Computed values

amorphous HfO2 surface with OH at an areal density of 6.7 nm⁻², surface Hf atom (bonded to 6 O, and to N of the adsorbate; 3.2 Å below the adsorbate-free surface's top heavy atom) beside intact adsorbed SiH2(NMe2)2, surface concentration Γ = 0.84 nm⁻² by r2SCAN ΔSCF on r2SCAN+rVV10 geometries (remark: its lab check passed, but had no case like this; one small patch, and a learned potential made the glass; its calibration, in a metal, may not carry over; less sure for a transition metal in a compound) => Hf 4f7/2 BE (vs. E_vac of the adsorbate-free surface, one-point calibration to experiment) 20.82 eV